We ran GW (G0W0@PBE) on Ca1 Fe1 H6 Mg1 (space group F-43m) (ε_biax = -0.75% in the (110) plane) and found that its theoretical E_g is 2.6 eV.

When F3 Li2 Na1 (space group P-3m1) is calculated with PBEsol, the atomic volume is 9 Å3/atom.

We ran PBEsol on C1 Nb4 P3 (space group Pmmm) and found that its calculated density is 6.707 g/cc, its nearest-neighbor distance averaged over all atoms is 2.363 Å, its lattice parameter a is 3.392 Å, its lattice parameter b is 4.898 Å, its c-axis length is 7.101 Å and its average P-site bond length (6 nearest neighbors) is 2.517 Å.

We ran PBE on ordered CoGe₀.₂₅Si₀.₇₅ (space group R3) (at 1.5 gigapascals) and found that its relative volume change is -0.726 %.

We ran PBEsol on Cu2 Hf1 Mg1 Se4 (space group P-3m1) and found that its atomic volume is 23 Å3/atom.

In experiments on GaP0.5As0.5 (alloy, F-43m), the smallest direct gap is 2.04 eV (polycrystal, 1e+17 carriers per cm³, 300 K, electroreflectance). When ordered GaP₀.₅As₀.₅ (space group P3m1) (ε_biax = -3% in the (10-10) plane) is calculated with PBE, the theoretical smallest direct gap is 0.490 eV.

When a sheet of SrBiTe2F is calculated with LAK, the conduction band minimum below the vacuum level is 4.6 eV.

When rhombohedral barium titanate (ε_biax = +1.5% in the (0001) plane) is calculated with rigid-ion Morse (force field) (remark: doubtful), the E_strain is 6.523 meV atom⁻¹ and the average of the two in-plane principal stresses (tension taken as positive) is 5.295 GPa.